Computed values

clean tungsten (110) surface, tetraisopropoxohafnium adsorbed on a full inhibitor layer of aniline (bound by aniline → C6H6N* + ½ H2; 2.0 per nm²), 1.48 nm² of surface per supercell
functional: transition-state theory on optB88-vdW//r2SCAN+rVV10
remark: not checked against measurements; with estimated vibrations
molecular desorption activation energy from the local Arrhenius slope at 250 °C: 2.13 eV
lg(k<sub>des</sub>/s⁻¹), molecular desorption, T = 150 °C: -2.1
lg(k<sub>des</sub>/s⁻¹), molecular desorption, T = 250 °C: 2.8
lg(k<sub>des</sub>/s⁻¹), molecular desorption, T = 350 °C: 6.0

amorphous SiO<sub>2</sub> with 4.1 OH/nm², tetrakis(dimethylamido)hafnium adsorbed on a full inhibitor layer of tris(dimethylamino)(methyl)silane (bound by SiMe(NMe2)3 + H* → SiC5H15N2* + C2H7N; 1.4 per nm²), 1.45 nm² of surface per supercell
functional: transition-state theory on ωB97M-V//r2SCAN+rVV10
remark: not checked against measurements; one patch of a glass that a learned potential made; the slab has a lower form; with estimated vibrations
molecular desorption activation energy from the local Arrhenius slope at 250 °C: 0.93 eV
lg(k<sub>des</sub>/s⁻¹), molecular desorption, T = 150 °C: 8.0
lg(k<sub>des</sub>/s⁻¹), molecular desorption, T = 250 °C: 10.1
lg(k<sub>des</sub>/s⁻¹), molecular desorption, T = 350 °C: 11.5

clean molybdenum (110) surface, MoOCl4 adsorbed on a full inhibitor layer of acetylacetone (enol) (bound by Hacac → C5H7O2* + ½ H2; 3.3 per nm²), 1.54 nm² of surface per supercell
functional: transition-state theory on rev-vdW-DF2//r2SCAN+rVV10
remark: not checked against measurements; each molecule is taken to wait as the bound ion; the adsorbed precursor is ionized, so this holds only at about one per cell; with estimated vibrations
molecular desorption activation energy from the local Arrhenius slope at 400 °C: 1.55 eV
lg(k<sub>des</sub>/s⁻¹), molecular desorption, T = 250 °C: 1.7
lg(k<sub>des</sub>/s⁻¹), molecular desorption, T = 400 °C: 5.0
lg(k<sub>des</sub>/s⁻¹), molecular desorption, T = 550 °C: 7.1

clean ruthenium (0001) surface, (cyclopentadienyl)tris(dimethylamido)hafnium adsorbed on a full inhibitor layer of butylamine (bound by BuNH2 → C4H10N* + ½ H2; 2.5 per nm²), less one molecule per cell,, 1.57 nm² of surface per supercell
functional: transition-state theory on r2SCAN+rVV10
remark: not checked against measurements; with estimated vibrations
molecular desorption activation energy from the local Arrhenius slope at 250 °C: 2.09 eV
log10 of the attempt frequency for molecular desorption in s⁻¹ at 250 °C: 23.9
lg(k<sub>des</sub>/s⁻¹), molecular desorption, T = 150 °C: -1.1
lg(k<sub>des</sub>/s⁻¹), molecular desorption, T = 250 °C: 3.7
lg(k<sub>des</sub>/s⁻¹), molecular desorption, T = 350 °C: 6.9

disordered RuO<sub>2</sub> on Ru(0001) with an OH density of 3.8 nm⁻² (ruthenium native-oxide model), bis(ethylcyclopentadienyl)ruthenium adsorbed on a full inhibitor layer of (dimethylamino)trimethylsilane (bound by SiMe3(NMe2) + H* → SiC3H9* + C2H7N; 2.5 per nm²), 1.57 nm² of surface per supercell
functional: transition-state theory on r2SCAN+rVV10
remark: not checked against measurements; one patch of a glass that a learned potential made; with estimated vibrations
molecular desorption activation energy from the local Arrhenius slope at 250 °C: 0.60 eV
log10 of the attempt frequency for molecular desorption in s⁻¹ at 250 °C: 18.2
lg(k<sub>des</sub>/s⁻¹), molecular desorption, T = 150 °C: 11.1
lg(k<sub>des</sub>/s⁻¹), molecular desorption, T = 250 °C: 12.5

O-Ru(CO)<sub>3</sub>(tmm·H)* on amorphous Al<sub>2</sub>O<sub>3</sub> (7.2 OH nm⁻²) formed by chemisorption of Ru(tmm)(CO)<sub>3</sub> at a surface O-H site, H2 adsorbed, 1.11 nm² of surface per supercell
functional: transition-state theory on ωB97M-V//r2SCAN+rVV10
remark: not checked against measurements; one patch of a glass that a learned potential made; the precursor's own reaction is doubtful; the slab has a lower form
molecular desorption activation energy from the local Arrhenius slope at 250 °C: 0.03 eV
lg(k<sub>des</sub>/s⁻¹), molecular desorption, T = 150 °C: 12.6
lg(k<sub>des</sub>/s⁻¹), molecular desorption, T = 250 °C: 12.7
lg(k<sub>des</sub>/s⁻¹), molecular desorption, T = 350 °C: 12.8
lg(k<sub>des</sub>/s⁻¹), molecular desorption, T = 450 °C: 12.8

TiN(111) terminated by a full O overlayer where the next N plane would sit, with one H per three O, Mo(CO)6 adsorbed, 0.93 nm² of surface per supercell
functional: transition-state theory on optB88-vdW//r2SCAN+rVV10
remark: not checked against measurements
molecular desorption activation energy from the local Arrhenius slope at 250 °C: 0.49 eV
lg(k<sub>des</sub>/s⁻¹), molecular desorption, T = 150 °C: 11.0
lg(k<sub>des</sub>/s⁻¹), molecular desorption, T = 250 °C: 12.2
lg(k<sub>des</sub>/s⁻¹), molecular desorption, T = 350 °C: 12.9

amorphous WO3 with 4.1 OH per nm² (a model of tungsten's native oxide), HfCl4 adsorbed on a full inhibitor layer of bis(dimethylamino)dimethylsilane (bound by SiMe2(NMe2)2 + 2 H* → SiC4H13N* + C2H7N; 2.0 per nm²), 1.46 nm² cell
functional: transition-state theory on optB88-vdW//r2SCAN+rVV10
remark: not checked against measurements; one patch of a glass that a learned potential made; other bonds change too; with estimated vibrations
molecular desorption activation energy from the local Arrhenius slope at 250 °C: 1.34 eV
lg(k<sub>des</sub>/s⁻¹), molecular desorption, T = 150 °C: 1.8
lg(k<sub>des</sub>/s⁻¹), molecular desorption, T = 250 °C: 4.9
lg(k<sub>des</sub>/s⁻¹), molecular desorption, T = 350 °C: 6.9

bare Cu(111), bis(ethylcyclopentadienyl)ruthenium adsorbed on a full inhibitor layer of pyrrole (bound by pyrrole → C4H4N* + ½ H2; 4.0 per nm²), less one molecule per cell,, 1.48 nm² cell
functional: transition-state theory on rev-vdW-DF2//r2SCAN+rVV10
remark: not checked against measurements; with estimated vibrations
molecular desorption activation energy from the local Arrhenius slope at 250 °C: 0.84 eV
lg(k<sub>des</sub>/s⁻¹), molecular desorption, T = 150 °C: 8.2
lg(k<sub>des</sub>/s⁻¹), molecular desorption, T = 250 °C: 10.1
lg(k<sub>des</sub>/s⁻¹), molecular desorption, T = 350 °C: 11.4

bare TiSi<sub>2</sub> (C54) (001), HfCl4 adsorbed on a full inhibitor layer of butylphosphonic acid (bound by BuPO3H2 → PC4H10O3* + H*; 3.8 per nm²), less one molecule per cell,, 1.57 nm² of surface per supercell
functional: transition-state theory on r2SCAN+rVV10
remark: not checked against measurements; the slab has a lower form; with estimated vibrations
molecular desorption activation energy from the local Arrhenius slope at 250 °C: 1.79 eV
log10 of the attempt frequency for molecular desorption in s⁻¹ at 250 °C: 17.6
lg(k<sub>des</sub>/s⁻¹), molecular desorption, T = 150 °C: -3.7
lg(k<sub>des</sub>/s⁻¹), molecular desorption, T = 250 °C: 0.4
lg(k<sub>des</sub>/s⁻¹), molecular desorption, T = 350 °C: 3.2

amorphous TiO<sub>2</sub> with 4.1 OH/nm², MoO2Cl2 adsorbed on a full inhibitor layer of 3-hexyne (bound by hexyne + H* → C6H11*; 2.7 per nm²), 1.46 nm² of surface per supercell
functional: transition-state theory on r2SCAN+rVV10
remark: not checked against measurements; one patch of a glass that a learned potential made; with estimated vibrations
molecular desorption activation energy from the local Arrhenius slope at 400 °C: 0.74 eV
log10 of the attempt frequency for molecular desorption in s⁻¹ at 400 °C: 17.4
lg(k<sub>des</sub>/s⁻¹), molecular desorption, T = 250 °C: 10.2
lg(k<sub>des</sub>/s⁻¹), molecular desorption, T = 400 °C: 11.8
lg(k<sub>des</sub>/s⁻¹), molecular desorption, T = 550 °C: 12.8

amorphous Si<sub>3</sub>N<sub>4</sub> with 4.3 NH<sub>2</sub> and 4.3 NH per 100 Å² of surface, bis(cyclopentadienyl)dihydridomolybdenum adsorbed, 1.16 nm² of surface per supercell
functional: transition-state theory on ωB97M-V//r2SCAN+rVV10
remark: not checked against measurements; one patch of a glass that a learned potential made; the slab has a lower form
molecular desorption activation energy from the local Arrhenius slope at 250 °C: 0.85 eV
lg(k<sub>des</sub>/s⁻¹), molecular desorption, T = 150 °C: 7.1
lg(k<sub>des</sub>/s⁻¹), molecular desorption, T = 250 °C: 9.1
lg(k<sub>des</sub>/s⁻¹), molecular desorption, T = 350 °C: 10.3
lg(k<sub>des</sub>/s⁻¹), molecular desorption, T = 450 °C: 11.3

amorphous HfO<sub>2</sub> with 6.7 OH/nm², phenylphosphonic acid adsorbed, 1.19 nm² of surface per supercell
functional: transition-state theory on optB88-vdW//r2SCAN+rVV10
remark: not checked against measurements; one patch of a glass that a learned potential made
molecular desorption activation energy from the local Arrhenius slope at 250 °C: 2.04 eV
lg(k<sub>des</sub>/s⁻¹), molecular desorption, T = 150 °C: -4.2
lg(k<sub>des</sub>/s⁻¹), molecular desorption, T = 250 °C: 0.5
lg(k<sub>des</sub>/s⁻¹), molecular desorption, T = 350 °C: 3.6
lg(k<sub>des</sub>/s⁻¹), molecular desorption, T = 450 °C: 5.9